Simulation summary

DFT (PBEsol) run on BaNiO2 (Cmcm), (100) surface, 14.1 Å film finished: work function φ = 3.3 eV
hybrid DFT (HSE06) run on CrIrNi (P21/m), (010) surface, 8.3 Å film finished: work function φ = 5.1 eV
DFT (r2SCAN) run on Sc2Co3Si (P63/mmc), (10-10) surface, 4.3 Å film (remark: doubtful) finished: work function φ = 3.5 eV
HSE12s run on In4 Sc1 Y3 (P4/mmm, no. 123), (110) surface plane, slab thickness = 12.9 Å finished: work function φ = 3.7 eV